SiGe [Cm], neutral vacant Ge site (site 1 of 6), 36-atom supercell, Ge-rich conditions
functional: optB86b-vdW
remark: doubtful: it includes the strain energy of another functional's geometry
energy of formation: 2.76 eV

W4SSe7 [P3m1], neutral vacant Se site (site 2 of 7), 36 atoms per supercell, pure elements as reference
functional: PET-OMAD-S+D3(BJ) (machine-learned potential)
energy of formation: 3.30 eV

AlB2-type TiB2 [P6/mmm], neutral B vacancy, 24-atom cell, Ti-rich
functional: vdW-DF-C09
remark: doubtful: it includes the strain energy of another functional's geometry
energy of formation: 2.07 eV

SnGe4STe4 [Cm], neutral vacant Te site (site 1 of 4), 30 atoms per supercell, pure elements as reference
functional: r2SCAN meta-GGA
remark: doubtful: it includes the strain energy of another functional's geometry
energy of formation: 1.83 eV

Al3N2P [P3m1], neutral interstitial H, 24 atoms per supercell, pure elements as reference
functional: r2SCAN meta-GGA
remark: doubtful: it includes the strain energy of another functional's geometry
energy of formation: 0.28 eV

TaMoC2 [P-6m2], neutral vacant Ta site, 36 atoms per supercell, pure elements as reference
functional: vdW-DF-C09
remark: doubtful: it includes the strain energy of another functional's geometry
energy of formation: 5.11 eV

WMo3Se8 [P-6m2], neutral vacant Mo site (site 1 of 2), 36 atoms per supercell, pure elements as reference
functional: DFT-LDA
remark: doubtful: it includes the strain energy of another functional's geometry
energy of formation: 5.39 eV

NbWS2Se2 [P-6m2], neutral vacant Nb site, 24 atoms per supercell, pure elements as reference
functional: PBE+D3(BJ)
energy of formation: 3.95 eV